Na6CdCl8 [Fm-3m] by GGA-PBEsol => electron effective mass 0.47 m₀
KLaHfO4 [P4/nmm] by r²SCAN => Hill shear modulus 44.72 GPa, isotropic Young's modulus in the Voigt–Reuss–Hill (VRH) scheme 116.3 GPa, second-order elastic constant C11 184.5 GPa, second-order elastic constant C12 35.02 GPa, second-order elastic constant C13 76.65 GPa
Ga₂AlAs₃ [No. 8], Cm site ordering, fraction of unlike pairs = 50% by PBE+D3(BJ) (remark: doubtful: it includes the strain energy of another functional's geometry) => enthalpy of formation -0.3 eV per atom
CuPt-ordered In₀.₅Ga₀.₅Sb, biaxial ε_∥ = -0.75%, (0001) plane by r²SCAN => lowest zone-center optical phonon frequency (negative if imaginary) 42.19 cm^-1